Q: What does DFT-PBEsol give for CdK₄AsP (R3m)?
A: The bulk modulus is 17 GPa.